Calculated properties

According to PBEsol+SOC, the (110) surface of MnAl4 [I4/m] (4.4 Å film) has a work function of 4.07 eV.

At the r²SCAN level, Au3AgZn4 [R-3m] shows a lattice constant a of 4.449 Å and a lattice constant c of 21.82 Å.